At the RPBE//r2SCAN+rVV10 level, the etch step (*O)2Si(OH)2 + HF(g) + NH3(g) → (*O)SiF(OH)2 + *OH + NH3(g) (HF breaking the Si-O back bond, with NH3 as the proton's relay) on α-quartz SiO2(0001) with 9.7 geminal silanols per nm² (1.44 nm² cell) (remark: r2SCAN+rVV10 missed its lab check on barriers; a lower path may exist) shows an activation energy E_a, referenced to the adsorbed state of 1.97 eV.
At the PBEsol level, the band of the O-H stretch of hydrogen-bonded OH bonded to two Al (the higher in wavenumber of 2 such; one mode per cell) at the reacting site before the step O-SiMe3* + TiCl4 → O-TiCl3* + SiMe3Cl (earlier: SiMe3(NMe2) binds at O-H and loses NMe2 as HNMe2) on hydroxyl-covered (0001) face of alpha-Al2O3 with 15.3 bridged OH groups/nm² (simulation cell of 1.4 nm²) (remark: such values missed their lab check in r2SCAN+rVV10) shows a vibrational frequency in the harmonic approximation of 3674 cm⁻¹.
According to r²SCAN, interstitial O near the interface of amorphous HfO2 on amorphous InGaZn4O7 (1.0 Å into the amorphous InGaZn4O7 from interface 2, bonded to 2 O at charge +2, bonded to 2 Hf + 1 Zn at charge -2, Fermi level at the VBM of amorphous InGaZn4O7, against O2 molecules) (remark: one site in one model; includes a wider rearrangement of the stack; not converged with the cell's size; its depth differs with its charge; not checked against measurements) has a formation energy for a defect charge of -2 of 2.78 eV.
At the r2SCAN+rVV10 level, one HCl molecule in amorphous GeSe2 (at one cell's bottleneck, centred 2.19 Å from the nearest atom of the undisturbed glass, closest contact H to Se 2.04 Å) (remark: not checked against measurements; a learned potential made the glass) shows an E_TS − E_gas for permeation (TS: highest point of the easiest path through the glass, gas: free-gas reference state) of 0.33 eV, an overall diffusion barrier along the optimal minimum-energy path (MEP) through the glass, referenced to the lowest-energy site of 0.78 eV and a ZPVE contribution to the permeation energy barrier of 0.03 eV.
At the LAK on r2SCAN geometries level, an O atom (bonded to 2 In, 1 Ga and 1 Zn; 3.27 Å from the defect) at an O vacancy (charge 0; the missing O was bonded to 2 In and 1 Ga; nearest metals Ga at 1.4 Å, In at 2.0 Å, In at 2.0 Å, Ga at 3.1 Å and Zn at 3.1 Å) in low-density a-InGaZnO4 (ρ = 4.75 g/cm³) (remark: such values missed their lab check; a learned potential made the glass) shows a ¹⁷O NMR quadrupolar coupling parameter C_Q of 3.87 MHz.
At the r²SCAN level, an O atom (bonded to 1 In and 3 Ga; 3.16 Å from the defect) at an O vacancy (charge 0; the missing O was bonded to 3 In and 1 Ga; nearest metals Ga at 1.6 Å, In at 2.1 Å, In at 2.3 Å, In at 2.6 Å and In at 3.2 Å) in amorphous In-Ga mixed oxide with a molar In-to-Ga ratio of 1:1 (remark: not checked against measurements; a learned potential made the glass; with the core hole its sign may differ) shows an initial-state O 1s core-level binding energy shift relative to the O average in the defect-free film of 0.34 eV and an initial-state chemical shift of the O 1s XPS binding energy from the same atom's defect-free value of -0.09 eV.
At the RPBE//rev-vdW-DF2 level, the reaction Mo(CH2CHCH2)Cp(CO)2* → MoCp(CO)2* + CH2CHCH2* on Mo(110) precovered with 11.4 O per nm² (A = 1.75 nm²) (remark: the layer has a lower arrangement that the search missed; the layer rearranges into a higher form than its reference, and a lower one may exist; the clean surface's value is doubtful) shows a change in transition-state energy from the clean surface, with both energies relative to the gas of 4.51 eV.
At the HSE06 level, the (B_N + O_N) complex in h-boron nitride (P63/mmc, no. 194) (at the measured lattice, charge 0, spin 1/2, about C1 symmetry, nucleus: B with 2 N at 1.45 Å and 1 B at 1.58 Å, 1.58 Å from the atom with the most spin) (remark: in a test radical the isotropic part was over 25% off the all-electron value) shows an isotropic hyperfine parameter a for ¹¹B of -15.1 MHz and an A_dip(¹¹B) (A∥ = A_iso + 2A_dip) of 4.07 MHz.
At the HSE06 level, a near-interface V_As in a pseudomorphic In0.5Al0.5As/In0.5Ga0.5As(001) heterostructure (In0.5Ga0.5As side of interface 2, d = 9.5 Å, NN = 2 Ga + 2 In) (remark: one site in one model; one charge is only metastable; the defect moves or rebonds away from this site; not converged with the cell's size; this method missed its lab check) shows an ε(-1/-3) − E_VBM, In0.5Ga0.5As of 1.07 eV, an E_C − E_t (-1/-3, In0.5Ga0.5As) of -0.56 eV, an ε(-1/-3) − E_VBM, In0.5Al0.5As of 1.29 eV, an E_C − E_t (-1/-3, In0.5Al0.5As) of 0.04 eV, an ε(-2/-3) − E_VBM, In0.5Ga0.5As of 0.98 eV and an E_C − E_t (-2/-3, In0.5Ga0.5As) of -0.47 eV.
At the optB86b-vdW on r2SCAN geometries level, Nb migration by the vacancy mechanism in TiAl3 (I4/mmm) (starting from Nb on Al's site and a vacancy of Al, whose lowest pair has Nb moved to Ti's site) (remark: the same calculation in r2SCAN missed its lab check) shows an activation energy of diffusion at a fixed vacancy concentration of 0.96 eV.
At the rev-vdW-DF2//r2SCAN+rVV10 level, the etch step *Ga + *OH + HCl(g) → *Ga-Cl + H2O(g) (HCl turning OH into H2O; once the site has reacted with 1 HCl) on adsorbate-free β-Ga2O3(010) (in-plane cell area of 1.37 nm²) (remark: not checked against measurements; a barrierless path may exist; a higher saddle may lie on the way; includes a rearrangement after desorption; the surface is metastable, as it has a lower form) shows an overall reaction barrier, taken as the greatest climb from any state to a later one on the energy profile including desorption of 1.24 eV.
According to r2SCAN+rVV10, a free-standing (111) slab of cubic (Fm-3m) HfO2 with 5 cation layers (44 Å² surface cell, 2 O swapped for NH on each of the top and bottom faces) (remark: not checked against measurements; the film left that phase as it relaxed, and what it became depends on the search) has a surface excess energy per unit area, averaged over the top and bottom surfaces and referenced to the crystal and free NH3 and H2O at 0 K of 1.935 J m-2 and an E_rel w.r.t. bulk monoclinic P21/c, NH3(g) and H2O(g) at 0 K of 734.3 meV per cation.
According to harmonic transition-state theory on RPBE//rev-vdW-DF2, the MoF2* + H* -> MoF* + HF* step on the Si-terminated Mo5Si3(110) slab (remark: the saddle is only one stage's, and another may be higher; DFT didn't follow the whole path) has a log10 of the forward rate constant in site⁻¹ s⁻¹ at 200 °C and unit coverages of 2.0, a log10 of the forward rate constant in site⁻¹ s⁻¹ at 300 °C and unit coverages of 4.0, a log10 of the forward rate constant in site⁻¹ s⁻¹ at 400 °C and unit coverages of 5.4 and a lg(k_rev/s⁻¹) at 300 °C, site-normalised, unit coverages of 8.6.
According to r2SCAN (VASP), substitutional O on the C site at the (3,1) single Shockley stacking fault on the (0001) plane in silicon carbide (P63mc, no. 186) (4H, Zhdanov notation read toward the Si face, charge state 0, relative to the same defect on the bulk cubic site) (remark: not checked against measurements; a lower structure may be missing) has an E_seg (cubic stacking, 0.9 Å from the fault midplane toward the cation face) of -0.019 eV, a site energy at 1.6 Å from the fault center toward the anion face (cubic stacking) of -0.136 eV, a segregation energy in a hexagonally stacked layer 3.5 Å from the fault centre towards the cation face of 0.113 eV, a site energy at 4.1 Å from the fault center toward the anion face (hexagonal stacking) of 0.081 eV and a site energy at 14.2 Å from the fault center toward the anion face (hexagonal stacking) of 0.145 eV.
At the r2SCAN+rVV10 level, the reaction Si-Si + HCl → Si-Cl + H-Si of one molecule with one Si-Si bond in non-crystalline SiOₓ of composition x = 1.75 (Si40O70 cell) (at one 2.35 Å bond picked for a low transition state, with the attacked Si bonded to 3 O and 1 Si, and the leaving Si to 3 O and 1 Si at angles of 102°, 103° and 132° to the bond, with the molecule beside it, before it reacts) (remark: the glass is a bond-switching model) shows a net Bader charge of the silicon atom under attack of 2.57 e, a Bader effective charge of the departing Si atom of 2.34 e, a Bader effective charge of the Cl atom originating from the molecule of -0.35 e and an atoms-in-molecules (AIM) net charge of the transferred hydrogen of 0.35 e.
According to G0W0@ωB97X-D3(BJ)//ωB97X-D3(BJ), gaseous i-C3F7OCH3 (name: heptafluoroisopropyl methyl ether) has a binding energy of occupied level 13, counted from the highest, with levels of like energy grouped of 17.7 eV, a binding energy of occupied level 14, counted from the highest, with levels of like energy grouped of 18.9 eV and a binding energy of occupied level 15, counted from the highest, with levels of like energy grouped of 20.0 eV.
At the r2SCAN+rVV10 level, the etch step (*Ge)(*GeF)(*Si)SiF + F(g) → (*Ge)(*GeF)SiF2 + *Si• (F• breaking the Si-Si back bond) on Si0.5Ge0.5(100)-(2×1), with one F on each dimer atom (at a site where one Si atom starts bonded to F at 1.59, Si at 2.36, Ge at 2.39, Ge at 2.47 Å, 1.22 nm² cell) (remark: not checked against measurements; its electronic state is in doubt; one random arrangement of the alloy) shows an energy change of reaction from isolated reactants to product, best site found of -3.79 eV.
According to HSE06 ΔSCF on r2SCAN+rVV10 geometries, a surface Ge atom (bonded to 3 Ge, and to N of the adsorbate; 0.4 Å below the adsorbate-free surface's top heavy atom; one of 3 alike) beside reacted Sn(NMe2)4 (split into C6H18N3Sn (on Ge) and C2H6N (on Ge)) on Ge(100)-p(2×2) (clean, buckled dimers) (0.78 nm⁻² coverage) (remark: its lab check passed, but had no case like this; a 3p hole stands in for the 3d one; other products may be lower) has a BE(Ge 3d5/2) relative to E_vac of the surface prior to adsorption (single-line experimental calibration) of 34.19 eV and a Ge 3d5/2 binding energy shift relative to the substrate peak of 0.37 eV.
According to ωB97X-D3(BJ), Sn(CH3O)Cl + CH3OH → Sn(CH3O)2 + HCl (gas-phase protonolysis) has a Sn–Cl interatomic distance for the bond that reacts in the first reactant of 2.37 Å, a first-reactant Mayer bond order for the Sn–Cl bond that undergoes reaction of 0.93, a q_Hirshfeld(Sn) in the first reactant of 0.51 e, a reacting H-O bond distance in reactant 2 of 0.96 Å and a Mayer bond order of the reacting H-O bond in the second reactant of 0.98.
At the r2SCAN+rVV10 level, the reaction Al* + 3 F* + SiBr4(g) → Al vacancy + AlF2Br(g) + SiFBr3(g) at a top Al atom (originally bonded to 5 F) on α-AlF3(11-20) surface (cell area 1.39 nm²) (remark: this method missed its lab check on which materials etch) shows an overall reaction energy, normalized per atom removed of 3.95 eV.
At the HSE06 ΔSCF on r2SCAN+rVV10 geometries level, a Cl atom (in AlCl2; bonded to Al) of reacted AlCl3 (split into AlCl2 (on O and Zn) and Cl (on Zn)) on (0001) face of wurtzite-structure ZnO after hydroxylation, carrying 5.6 OH bridges per nm² (0.92 nm⁻² coverage) (remark: not checked against measurements; the slab has an unscreened polarization field; other products may be lower) shows a ΔBE(Cl 2p3/2) vs. Cl bonded to Al in AlCl3(g) of -4.09 eV.
According to HSE06 on r2SCAN geometries, an O atom (bonded to 2 In and 2 Zn; 3.90 Å from the defect) at interstitial H (charge +1; as a hydroxyl; nearest metals Zn at 2.5 Å, In at 2.6 Å, In at 2.6 Å, In at 3.0 Å and Zn at 3.2 Å) in amorphous In-Zn mixed oxide with a molar In-to-Zn ratio of 5:1 (remark: such values missed their lab check; a learned potential made the glass) has a ¹⁷O NMR quadrupolar coupling parameter C_Q of 2.43 MHz.
At the r2SCAN ΔSCF level, a Zn atom (neighbours O at 1.90, 1.95 and 1.99 Å; nearest metal Zn at 2.82 Å; 2.63 Å from the defect) at interstitial H (charge +1; as a hydroxyl; nearest metals Zn at 2.4 Å, Zn at 2.5 Å, Zn at 2.6 Å, Zn at 2.6 Å and Ga at 2.8 Å) in amorphous Ga-Zn mixed oxide with a molar Ga-to-Zn ratio of 1:5 (remark: not checked against measurements; a learned potential made the glass; without the cell's charged background, about 0.2 eV higher per unit of positive charge) shows a Zn 2p XPS binding energy shift vs. the mean over Zn atoms in the defect-free film of 0.86 eV.
At the ωB97M-V//ωB97X-D3(BJ) level, the gas-phase reaction Hf(CH3O)(MeCp)2(CH3) + cyclo[NHSiH2NHSiH2] → Hf(NHSiH2NHSiH2(cyclo[C(CH3)CHCHCHCH]))(CH3O)(MeCp)(CH3) (second reactant: a molecular model of a silazane ring of two Si; surface modeled: silicon nitride) (remark: not checked against measurements; the new group bends back onto the metal, which a surface may not allow; a structure keeps a stray imaginary mode) shows a heat of reaction ΔH at 298 K of 1.6 kJ mol⁻¹, a reaction Gibbs free energy (T = 100 °C, p = 1 bar) of 66.8 kJ mol⁻¹, a reaction Gibbs free energy (T = 200 °C, p = 1 bar) of 85.5 kJ mol⁻¹, a reaction Gibbs free energy (T = 300 °C, p = 1 bar) of 104.3 kJ mol⁻¹ and a reaction Gibbs free energy (T = 400 °C, p = 1 bar) of 123.0 kJ mol⁻¹.
According to HSE06 on r2SCAN geometries, an O atom (bonded to 1 In, 2 Ga and 1 Zn; 3.36 Å from the defect) at an O vacancy holding one H (charge -1; as H on metal; the missing O was bonded to 1 In, 1 Ga and 1 Zn; nearest metals In at 1.8 Å, Zn at 2.1 Å, Ga at 2.3 Å, In at 3.2 Å and In at 3.3 Å) in amorphous In-Ga-Zn-O (In:Ga:Zn = 2:3:1) (remark: such values missed their lab check; a learned potential made the glass; it may ionize in a larger cell; metals trap two of the electrons, and in HSE06 such forms are almost never as stable as charge +1; includes a lasting rearrangement of the glass; the sign means little, as η is near 1) has a ¹⁷O NMR quadrupolar coupling parameter C_Q of 3.04 MHz.
At the r²SCAN level, V_O near the a-La2O3/a-SiO2 interface (layer: amorphous La2O3, distance from interface 1: 4.1 Å, bonded atoms: 4 La) (remark: one site in one model; shallow levels aren't counted; a nearby site is lower; a lower state of another sort isn't counted; a lower structure may be missing) shows an equilibrium trap charge state with E_F at E_v of a-La2O3 of 2 e and a q at E_F = E_CBM of amorphous La2O3 of 0.00 e.
According to rev-vdW-DF2, the reaction H2* → 2 H* on Al/Ir-terminated IrAl(110) precovered with 8.8 Cl per nm² (1.02 nm² cell) (remark: the barrier may be too low, as DFT didn't follow the whole path) has a stretched H–H distance of the dissociating bond in the transition state of 1.48 Å, a magnitude of the imaginary frequency at the transition state in the rigid-slab approximation of 467 cm⁻¹, a net Bader charge of the adsorbate at the transition state of -0.61 e and a ΔZPE‡ (forward) of 0.03 eV.
At the PBEsol + harmonic transition-state theory on rescaled r2SCAN geometries and vibrations level, C_i diffusion in zirconium diboride (P6/mmm, no. 191) (C kicks out B and occupies its site during migration, slowest axis ∥ [001]) (remark: not checked against measurements; most of the impurity would be trapped at vacancies, so a measured diffusivity would be lower) shows a log₁₀[D(100 °C)/(m² s⁻¹)] of -35.9, a log₁₀[D(400 °C)/(m² s⁻¹)] of -22.5, a log₁₀[D(800 °C)/(m² s⁻¹)] of -16.2, an apparent activation energy of the diffusion coefficient at 400 °C of 2.24 eV and a log10 D_0 (D_0 in m²/s, T = 400 °C) of -5.7.
According to PBEsol ΔSCF on HSE06+D3(BJ) geometries, an O atom (bonded to 1 S at 1.51 Å and 1 Al at 1.94 Å with an angle of 146°; 0.0 Å from the defect's centre; 0.1 Å into the amorphous Al2O3 from the interface) at an O dangling bond (backed by two Al) (charge +1; 0.1 Å into the amorphous Al2O3 from the interface) in a stack of amorphous Al2O3 on monolayer MoS2 (remark: atoms' shifts narrowly missed their lab check; one small model of the interface; includes a wider rearrangement of the stack; atoms move off their sites; the defect has rebonded away from its first site) has an O 1s chemical shift from the average binding energy in the bulk-like region of the amorphous Al2O3 in the absence of the defect of 1.05 eV, an initial-state part of ΔE_B(O 1s) w.r.t. the mean E_B of interior sites in amorphous Al2O3 with the defect absent of 2.29 eV and a screening contribution to the O 1s binding-energy shift with respect to the average inside the a-Al2O3 without the defect of -1.24 eV.
According to HSE06, cation–anion codoped Pca2₁ ZrO2 (V on 6.25% of cation sites, N on 3.12% of anion sites) (σ = 0, Zr30V2O62N2 SQS (one configuration), monodomain, direction 1 = longest axis, direction 3 = +P defined from the fluorite structure) (remark: not checked against measurements) has a d31 of -8.4 pm/V, a d32 of -2.2 pm/V, a d15 of -8.4 pm/V and a d24 of 7.9 pm/V.
According to r2SCAN+rVV10//rev-vdW-DF2, SiClF(ads) → SiCl(ads) + F(ads) on tetragonal MoSi2(110) (Mo/Si termination) (remark: not checked against measurements) has a ΔE of reaction with adsorbates at infinite separation of 0.41 eV.
According to RPBE, diffusion of Cl along the Cu(111)–α-quartz SiO2(0001) coincidence boundary, SiO2 being O-terminated (4:1 heterointerface supercell, azimuthal angle 0°, misfit strain of 2.8% and 2.8% accommodated in SiO2) (remark: the same calculation in r2SCAN missed its lab check; an idealized interface) has a Q = E_f + E_m along [-101] (E_f = 0 if no defect must form) of 1.49 eV and a Q = E_f + E_m along [1-21] (E_f = 0 if no defect must form) of 1.49 eV.